Computed values

formula & symmetry & case & theory & volume [Å³/atom] \\
\hline
Hf$_2$ZrCo & Cmc2$_1$, orthorhombic & -0.8% [100] uniaxial strain & HISS & 19.6 \\